Simulation summary

Task: estimate the HSE06 at r²SCAN's lattice result for a substitutional O impurity in Si-I (charge 0, C2v symmetry, local vibrational mode: the 2nd highest of 2, mostly of atoms other than the defect's O).
Answer: harmonic vibrational frequency (64-site supercell, single k-point) 552 cm⁻¹

Task: estimate the DFT-r2SCAN result for a P substitutional on Si complexed with a F substitutional on O in low quartz (SiO2) (charge 0, C1 symmetry, local vibrational mode: the 2nd highest of 3, mainly a stretch of Si-F, in a phonon gap) (remark: its lab check passed, but had no case like this).
Answer: harmonic frequency ω 943 cm⁻¹ and harmonic LVM frequency ω with one ³⁰Si instead of ²⁸Si at a distance of 1.57 Å from the defect F atom 930 cm⁻¹